## indium(III) nitride, In-site Si, +1 charge state, excluding phonon scattering by free carriers, isotropic average
r2SCAN + T-matrix and Boltzmann transport results
remark: this method missed its lab check on dopants that give free carriers; the defect's scattering is probably a little low
defect density required to reduce the lattice thermal conductivity by 10% at room temperature: 5.8e+18 cm^-3
defect density required to reduce the lattice thermal conductivity by 50% at room temperature: 1.1e+20 cm^-3

## m-HfO2(-111) fluorinated to 18.3 F per nm², reaction Hf(SCH3)2* + F* + CH3SH(g) → Hf(SCH3)3* + HF(g) at a top Hf atom (originally bonded to 6 F; already out on the surface, 6.3 Å from its lattice site), for a reconstructed variant of the surface, lateral cell area 1.31 nm²
HSE06-D3(BJ)//r2SCAN+rVV10 results
remark: not checked against measurements; includes a rearrangement of the surface; the surface has many rebuilt forms, and lower ones may exist; the surface is metastable, as it has a lower form
ligand uptake energy (negative = exothermic): 0.66 eV

## silicon carbide [No. 216], Si-site Be in the core of the 90° Si-core Shockley partial, Burgers vector 1/6⟨112⟩, line along ⟨110⟩, glide plane (111), core structure: glide set, with the double-period reconstruction, one defect per 12.3 Å of line
dielectric-dependent r2SCAN hybrid on r2SCAN geometries results
remark: the same calculation in r2SCAN missed its lab check in Si
defect–dislocation binding energy at midgap EF, q = 0 at the core and q = -1 in the bulk, positive for attraction: 2.94 eV

## O diffusion along the Σ7 (321)[-111] symmetric tilt grain boundary in fcc Cu
RPBE results
remark: the same calculation in r2SCAN missed its lab check
activation energy for diffusion along [-111] (including any defect formation energy): 0.49 eV
activation energy for diffusion along [1-45] (including any defect formation energy): 0.49 eV
activation energy in the easiest direction minus the bulk value: 0.03 eV
Ea,gb(min) − Ea,bulk + ΔE_seg: -0.75 eV

## bare Si0.5Ge0.5(100) slab with surface dimers buckled in a p(2 × 2) pattern, F atom (bonded to Si of the surface; F-surface Si 1.61 Å) of reacted XeF2 (split into Xe (with no bond to the surface) and 2 × F (on Si)), adsorbed at an areal density of 0.82/nm²
HSE06 ΔSCF on r2SCAN+rVV10 geometries results
remark: not checked against measurements; one random arrangement of the alloy; other products may be lower
chemical shift ΔEb of the fluorine 1s binding energy relative to fluorine bonded to xenon in XeF2 vapour: -0.94 eV

## tungsten disilicide [No. 139], vacancy-assisted K migration, replacing silicon, with a silicon-site vacancy as its partner
RPBE on r2SCAN geometries results
remark: not checked against measurements; activation energies built on it missed their lab check
migration energy in the (001) plane: 1.42 eV
Em (3D), upper bound: 2.21 eV
E_saddle,max (solute hops) − E_min (solute–vacancy pair): 0.34 eV

## gallium(III) arsenide, defect pair of an As antisite on the Ga site and H at an interstitial site, charge 0, spin 1/2, about C3v symmetry, nucleus: Ga with 4 As at 2.44 to 2.46 Å and 1 H at 2.62 Å, 2.46 Å from the atom with the most spin, mean of 3 alike
DD-PBE0 on HSE06 geometries results
remark: this charge is never the stable one
N↑ − N↓ in the atom's Voronoi cell: 0.004 electrons

## protolysis reaction InCl3(g) + CH3C(O)OH(g) → In(CH3C(O)O)Cl2(g) + HCl(g)
CCSD(T)//ωB97X-D3(BJ) results
remark: the same calculation in ωB97M-V missed its lab check on activation energies; its basis overbinds saddles with such heavy atoms, so the barrier is probably too low
enthalpy barrier at 298 K with respect to the free reactants on the singlet potential energy surface: -18.4 kJ mol⁻¹